formula	space group	functional	calculated energy gap [eV]
Si2GeSn	P3m1	rVV10	0.00